{"formula": "C_B(0,0) C_B(1,0) C_B(1,1) C_B(2,1) C_N(-1,0) C_N(0,-1) C_N(0,0) C_N(1,1) defect complex in hBN at strain ε = (+1%, 0%)", "xc": "Our DFT code (PBE)", "zero-phonon transition energy [eV]": 1.442, "Huang-Rhys factor S": 1.56, "Stark dipole moment [D]": 13.9, "T1 energy above the ground state [eV]": 1.05}
{"formula": "OV⁰ in strained 3C-SiC with ε = (+1.5%, −0.5%, 0%)", "xc": "VASP (PBE, k-mesh)", "zero-phonon transition energy [eV]": 0.9716, "Huang-Rhys factor S": 1.16, "radiative lifetime [ns]": 86.9, "Stark dipole (z component) [D]": -1.19}